Computed values

amorphous In-Ga oxide (In:Ga = 2:1), O atom (bonded to 2 In and 2 Ga; 2.66 Å from the defect) at an O vacancy holding one H (charge +1; as H on metal; the missing O was bonded to 2 In and 1 Ga; nearest metals In at 1.9 Å, Ga at 2.0 Å, In at 2.5 Å, In at 3.4 Å and In at 3.4 Å) | r2SCAN (remark: not checked against measurements; a learned potential made the glass; without the cell's charged background, about 0.2 eV higher per unit of positive charge; with the core hole its sign may differ) | initial-state oxygen 1s core-electron binding energy minus its mean value in the film without defects -0.04 eV | O 1s binding energy shift in the initial-state approximation, relative to the same atom without the defect 0.20 eV
amorphous Ga-Zn-O with Ga:Zn = 2:1, O atom (bonded to 3 Ga; 3.86 Å from the defect) at interstitial H (charge -1; as a hydroxyl; nearest metals Ga at 2.4 Å, Zn at 2.5 Å, Zn at 2.7 Å, Ga at 3.2 Å and Ga at 3.2 Å) | r2SCAN (remark: not checked against measurements; a learned potential made the glass; metals trap two of the electrons; without the cell's charged background, about 0.2 eV higher per unit of positive charge; with the core hole its sign may differ) | initial-state oxygen 1s core-electron binding energy minus its mean value in the film without defects 0.61 eV | O 1s binding energy shift in the initial-state approximation, relative to the same atom without the defect 0.07 eV
amorphous In-Ga-Zn oxide (In:Ga:Zn = 5:1:6), O atom (bonded to 2 In and 1 Zn; 2.99 Å from the defect) at an O vacancy with one H 2.7 Å away (charge -1; as H on metal; the missing O was bonded to 2 In and 2 Zn; the metals nearest to the vacant site are In at 1.7 Å, Zn at 1.9 Å, In at 2.0 Å, Zn at 2.7 Å and Ga at 3.6 Å) | r2SCAN (remark: not checked against measurements; a learned potential made the glass; it may ionize in a larger cell; metals trap two of the electrons, and in HSE06 such forms are almost never as stable as charge +1; without the cell's charged background, about 0.2 eV higher per unit of positive charge; with the core hole its sign may differ) | initial-state oxygen 1s core-electron binding energy minus its mean value in the film without defects -0.25 eV | O 1s binding energy shift in the initial-state approximation, relative to the same atom without the defect -0.32 eV
amorphous In-Zn-O with In:Zn = 1:2, O atom (bonded to 1 In and 3 Zn; 3.53 Å from the defect) (the higher in shift of 2 such) at an O vacancy holding one H (charge +1; as H on metal; the missing O was bonded to 4 Zn; nearest metals Zn at 1.9 Å, Zn at 1.9 Å, Zn at 2.4 Å, Zn at 3.1 Å and Zn at 3.2 Å) | r2SCAN (remark: not checked against measurements; a learned potential made the glass; without the cell's charged background, about 0.2 eV higher per unit of positive charge; with the core hole its sign may differ) | initial-state oxygen 1s core-electron binding energy minus its mean value in the film without defects 0.21 eV | O 1s binding energy shift in the initial-state approximation, relative to the same atom without the defect 0.23 eV
amorphous In-Zn-O with In:Zn = 5:1, O atom (bonded to 4 In; 3.07 Å from the defect) at interstitial H (charge -1; as H on metal; nearest metals In at 1.9 Å, In at 1.9 Å, In at 3.1 Å, In at 3.3 Å and Zn at 3.4 Å) | r2SCAN (remark: not checked against measurements; a learned potential made the glass; usually not the lowest form at this charge; without the cell's charged background, about 0.2 eV higher per unit of positive charge; with the core hole its sign may differ) | initial-state oxygen 1s core-electron binding energy minus its mean value in the film without defects 0.11 eV | O 1s binding energy shift in the initial-state approximation, relative to the same atom without the defect -0.01 eV
amorphous Ga-Zn-O with Ga:Zn = 1:1, O atom (bonded to 2 Ga and 1 Zn; 3.81 Å from the defect) at interstitial H (charge -1; as H on metal; nearest metals Zn at 1.7 Å, Zn at 1.7 Å, Ga at 2.6 Å, Ga at 3.0 Å and Zn at 3.4 Å) | r2SCAN (remark: not checked against measurements; a learned potential made the glass; the structure isn't a minimum in HSE06; usually not the lowest form at this charge; without the cell's charged background, about 0.2 eV higher per unit of positive charge; with the core hole its sign may differ) | initial-state oxygen 1s core-electron binding energy minus its mean value in the film without defects -0.09 eV | O 1s binding energy shift in the initial-state approximation, relative to the same atom without the defect 0.05 eV
amorphous In-Zn oxide (In:Zn = 1:1), O atom (bonded to 4 In; 3.17 Å from the defect) at an O vacancy holding one H (charge +1; as H on metal; the missing O was bonded to 3 In and 1 Zn; nearest metals Zn at 1.8 Å, In at 2.2 Å, In at 2.3 Å, In at 2.8 Å and In at 2.9 Å) | r2SCAN (remark: not checked against measurements; a learned potential made the glass; without the cell's charged background, about 0.2 eV higher per unit of positive charge; with the core hole its sign may differ) | initial-state oxygen 1s core-electron binding energy minus its mean value in the film without defects 0.37 eV | O 1s binding energy shift in the initial-state approximation, relative to the same atom without the defect 0.12 eV
amorphous In-Ga-Zn-O (In:Ga:Zn = 1:4:1), O atom (bonded to 4 Ga; 3.91 Å from the defect) at an O vacancy holding two H (charge +2; as one H on metal and a hydroxyl; the missing O was bonded to 2 Ga and 1 Zn; nearest metals Ga at 1.9 Å, Ga at 2.2 Å, Zn at 2.6 Å, Ga at 3.0 Å and Ga at 3.6 Å) | r2SCAN (remark: not checked against measurements; a learned potential made the glass; without the cell's charged background, about 0.2 eV higher per unit of positive charge; with the core hole its sign may differ) | initial-state oxygen 1s core-electron binding energy minus its mean value in the film without defects 1.01 eV | O 1s binding energy shift in the initial-state approximation, relative to the same atom without the defect 0.23 eV
amorphous In-Zn-O with In:Zn = 2:1, O atom (bonded to 2 In and 2 Zn; 2.72 Å from the defect) at an O vacancy holding one H (charge -1; as H on metal; the missing O was bonded to 4 In; nearest metals In at 2.0 Å, In at 2.2 Å, In at 2.3 Å, In at 2.6 Å and Zn at 3.5 Å) | r2SCAN (remark: not checked against measurements; a learned potential made the glass; it may ionize in a larger cell; metals trap two of the electrons, and in HSE06 such forms are almost never as stable as charge +1; without the cell's charged background, about 0.2 eV higher per unit of positive charge; with the core hole its sign may differ) | initial-state oxygen 1s core-electron binding energy minus its mean value in the film without defects -0.17 eV | O 1s binding energy shift in the initial-state approximation, relative to the same atom without the defect 0.04 eV
amorphous Ga-Zn-O with Ga:Zn = 5:1, O atom (bonded to 3 Ga; 3.68 Å from the defect) at an O vacancy (charge +2; the missing O was bonded to 3 Ga; nearest metals Ga at 2.1 Å, Ga at 2.6 Å, Ga at 2.7 Å, Ga at 2.9 Å and Ga at 3.8 Å) | r2SCAN (remark: not checked against measurements; a learned potential made the glass; includes a lasting rearrangement of the glass; without the cell's charged background, about 0.2 eV higher per unit of positive charge; with the core hole its sign may differ) | initial-state oxygen 1s core-electron binding energy minus its mean value in the film without defects -0.15 eV | O 1s binding energy shift in the initial-state approximation, relative to the same atom without the defect 0.33 eV
amorphous In-Ga oxide (In:Ga = 1:5), O atom (bonded to 2 Ga; 1.78 Å from the defect) at interstitial H (charge +1; as a hydroxyl; nearest metals Ga at 2.5 Å, Ga at 2.6 Å, In at 2.8 Å, Ga at 2.8 Å and In at 2.9 Å) | r2SCAN (remark: not checked against measurements; a learned potential made the glass; without the cell's charged background, about 0.2 eV higher per unit of positive charge; with the core hole its sign may differ) | initial-state oxygen 1s core-electron binding energy minus its mean value in the film without defects -0.55 eV | O 1s binding energy shift in the initial-state approximation, relative to the same atom without the defect 0.26 eV
amorphous In-Ga-Zn-O (In:Ga:Zn = 5:1:3), O atom (bonded to 3 In and 1 Zn; 3.36 Å from the defect) at an O vacancy holding one H (charge -1; as H on metal; the missing O was bonded to 4 In; nearest metals In at 1.7 Å, In at 1.8 Å, In at 2.2 Å, In at 2.4 Å and Zn at 3.2 Å) | r2SCAN (remark: not checked against measurements; a learned potential made the glass; it may ionize in a larger cell; metals trap two of the electrons, and in HSE06 such forms are almost never as stable as charge +1; without the cell's charged background, about 0.2 eV higher per unit of positive charge; with the core hole its sign may differ) | initial-state oxygen 1s core-electron binding energy minus its mean value in the film without defects 0.02 eV | O 1s binding energy shift in the initial-state approximation, relative to the same atom without the defect -0.14 eV
amorphous In-Ga-Zn-O (In:Ga:Zn = 3:2:1), O atom (bonded to 2 In and 2 Zn; 2.62 Å from the defect) at an O vacancy holding one H (charge -1; as H on metal; the missing O was bonded to 1 In, 2 Ga and 1 Zn; nearest metals Ga at 1.8 Å, In at 1.9 Å, Ga at 2.3 Å, Zn at 2.3 Å and Ga at 3.5 Å) | r2SCAN (remark: not checked against measurements; a learned potential made the glass; metals trap two of the electrons, and in HSE06 such forms are almost never as stable as charge +1; without the cell's charged background, about 0.2 eV higher per unit of positive charge; with the core hole its sign may differ) | initial-state oxygen 1s core-electron binding energy minus its mean value in the film without defects -0.62 eV | O 1s binding energy shift in the initial-state approximation, relative to the same atom without the defect -0.19 eV
amorphous In-Ga-O with In:Ga = 1:1, O atom (bonded to 2 In and 1 Ga; 2.61 Å from the defect) at an O vacancy with one H 2.4 Å away (charge -1; as H on metal; the missing O was bonded to 1 In and 2 Ga; the metals nearest to the vacant site are Ga at 1.3 Å, In at 1.9 Å, Ga at 2.2 Å, Ga at 3.6 Å and In at 3.6 Å) | r2SCAN (remark: not checked against measurements; a learned potential made the glass; metals trap two of the electrons, and in HSE06 such forms are almost never as stable as charge +1; without the cell's charged background, about 0.2 eV higher per unit of positive charge; with the core hole its sign may differ) | initial-state oxygen 1s core-electron binding energy minus its mean value in the film without defects 0.04 eV | O 1s binding energy shift in the initial-state approximation, relative to the same atom without the defect -0.03 eV
amorphous In-Ga-Zn-O (In:Ga:Zn = 2:1:2), O atom (bonded to 1 In and 2 Ga; 3.82 Å from the defect) at interstitial H (charge +1; as a hydroxyl; nearest metals Ga at 2.5 Å, Ga at 2.5 Å, Zn at 2.6 Å, In at 2.7 Å and In at 2.7 Å) | r2SCAN (remark: not checked against measurements; a learned potential made the glass; includes a lasting rearrangement of the glass; without the cell's charged background, about 0.2 eV higher per unit of positive charge; with the core hole its sign may differ) | initial-state oxygen 1s core-electron binding energy minus its mean value in the film without defects 0.41 eV | O 1s binding energy shift in the initial-state approximation, relative to the same atom without the defect 0.17 eV
amorphous In-Ga-O with In:Ga = 3:1, O atom (bonded to 3 In; to 4 In without the defect; 2.68 Å from the defect) at an O vacancy (charge 0; the missing O was bonded to 4 In; nearest metals In at 1.7 Å, In at 2.2 Å, In at 2.4 Å, In at 2.8 Å and In at 3.3 Å) | r2SCAN (remark: not checked against measurements; a learned potential made the glass; it may ionize in a larger cell; with the core hole its sign may differ) | initial-state oxygen 1s core-electron binding energy minus its mean value in the film without defects -0.37 eV | O 1s binding energy shift in the initial-state approximation, relative to the same atom without the defect 0.09 eV
amorphous InGaZnO4 of low density (4.75 g/cm³), O atom (bonded to 2 In and 1 Ga; 3.88 Å from the defect) at an O vacancy with one H 4.3 Å away (charge +1; as H on metal; the missing O was bonded to 2 In and 1 Ga; the metals nearest to the vacant site are Ga at 1.9 Å, In at 2.4 Å, In at 2.9 Å, Zn at 3.3 Å and Zn at 4.0 Å) | r2SCAN (remark: not checked against measurements; a learned potential made the glass; without the cell's charged background, about 0.2 eV higher per unit of positive charge; with the core hole its sign may differ) | initial-state oxygen 1s core-electron binding energy minus its mean value in the film without defects 0.14 eV | O 1s binding energy shift in the initial-state approximation, relative to the same atom without the defect 0.12 eV
amorphous In-Ga-Zn-O (In:Ga:Zn = 2:3:1), O atom (bonded to 2 In and 2 Ga; 3.33 Å from the defect) at an O vacancy with one H 6.0 Å away (charge -1; as H on metal; the missing O was bonded to 1 In and 2 Ga; the metals nearest to the vacant site are In at 2.0 Å, Zn at 2.3 Å, Ga at 2.5 Å, Ga at 3.0 Å and In at 3.1 Å) | r2SCAN (remark: not checked against measurements; a learned potential made the glass; it may ionize in a larger cell; metals trap two of the electrons, and in HSE06 such forms are almost never as stable as charge +1; without the cell's charged background, about 0.2 eV higher per unit of positive charge; with the core hole its sign may differ) | initial-state oxygen 1s core-electron binding energy minus its mean value in the film without defects -0.11 eV | O 1s binding energy shift in the initial-state approximation, relative to the same atom without the defect -0.06 eV
amorphous In-Ga-Zn-O (In:Ga:Zn = 1:3:6), O atom (bonded to 1 In, 1 Ga and 1 Zn; 3.34 Å from the defect) at an O vacancy holding one H (charge -1; as H on metal; the missing O was bonded to 1 Ga and 3 Zn; nearest metals Ga at 1.8 Å, Zn at 2.0 Å, Zn at 2.0 Å, Zn at 2.6 Å and In at 3.3 Å) | r2SCAN (remark: not checked against measurements; a learned potential made the glass; it may ionize in a larger cell; metals trap two of the electrons, and in HSE06 such forms are almost never as stable as charge +1; without the cell's charged background, about 0.2 eV higher per unit of positive charge; with the core hole its sign may differ) | initial-state oxygen 1s core-electron binding energy minus its mean value in the film without defects -0.21 eV | O 1s binding energy shift in the initial-state approximation, relative to the same atom without the defect -0.16 eV
amorphous In-Ga-Zn-O (In:Ga:Zn = 2:1:1), O atom (bonded to 2 In, 1 Ga and 1 Zn; 3.03 Å from the defect) at an O vacancy holding two H (charge +2; as one H on metal and a hydroxyl; the missing O was bonded to 1 In, 2 Ga and 1 Zn; nearest metals Ga at 1.7 Å, Zn at 2.0 Å, In at 2.2 Å, Ga at 2.9 Å and In at 3.8 Å) | r2SCAN (remark: not checked against measurements; a learned potential made the glass; without the cell's charged background, about 0.2 eV higher per unit of positive charge; with the core hole its sign may differ) | initial-state oxygen 1s core-electron binding energy minus its mean value in the film without defects 0.68 eV | O 1s binding energy shift in the initial-state approximation, relative to the same atom without the defect 0.18 eV
non-crystalline Ga$_2$O$_3$, O atom (bonded to 3 Ga; 3.21 Å from the defect) at an O vacancy (charge +2; the missing O was bonded to 4 Ga; nearest metals Ga at 2.1 Å, Ga at 2.1 Å, Ga at 2.3 Å, Ga at 2.4 Å and Ga at 3.1 Å) | r2SCAN (remark: not checked against measurements; a learned potential made the glass; without the cell's charged background, about 0.2 eV higher per unit of positive charge; with the core hole its sign may differ) | initial-state oxygen 1s core-electron binding energy minus its mean value in the film without defects 0.62 eV | O 1s binding energy shift in the initial-state approximation, relative to the same atom without the defect 0.12 eV
amorphous In2O3, O atom (neighbours In at 2.04 Å (which has 4 O), In at 2.07 Å (5 O), In at 2.13 Å (5 O); 2.83 Å from the defect) at an O vacancy (charge +2; the missing O was bonded to 3 In; nearest metals In at 2.3 Å, In at 2.4 Å, In at 3.3 Å, In at 3.4 Å and In at 4.0 Å) | r2SCAN (remark: not checked against measurements; a learned potential made the glass; includes a lasting rearrangement of the glass; without the cell's charged background, about 0.2 eV higher per unit of positive charge; with the core hole its sign may differ) | initial-state oxygen 1s core-electron binding energy minus its mean value in the film without defects 0.52 eV | O 1s binding energy shift in the initial-state approximation, relative to the same atom without the defect 0.75 eV
amorphous In-Ga-Zn-O (In:Ga:Zn = 2:1:3), O atom (bonded to 3 In and 2 Zn; to 3 In and 1 Zn without the defect; 3.14 Å from the defect) at an O vacancy (charge +2; the missing O was bonded to 2 In and 2 Zn; nearest metals Zn at 1.8 Å, In at 2.6 Å, Zn at 2.6 Å, In at 2.7 Å and In at 3.4 Å) | r2SCAN (remark: not checked against measurements; a learned potential made the glass; includes a lasting rearrangement of the glass; without the cell's charged background, about 0.2 eV higher per unit of positive charge; with the core hole its sign may differ) | initial-state oxygen 1s core-electron binding energy minus its mean value in the film without defects -0.53 eV | O 1s binding energy shift in the initial-state approximation, relative to the same atom without the defect -0.37 eV
amorphous In-Zn-O with In:Zn = 1:3, O atom (bonded to 1 In and 2 Zn; to 1 In and 3 Zn without the defect; 3.05 Å from the defect) at an O vacancy (charge 0; the missing O was bonded to 1 In and 3 Zn; nearest metals Zn at 1.5 Å, Zn at 1.5 Å, In at 2.1 Å, Zn at 2.5 Å and Zn at 3.0 Å) | r2SCAN (remark: not checked against measurements; a learned potential made the glass; it may ionize in a larger cell; with the core hole its sign may differ) | initial-state oxygen 1s core-electron binding energy minus its mean value in the film without defects -0.17 eV | O 1s binding energy shift in the initial-state approximation, relative to the same atom without the defect 0.08 eV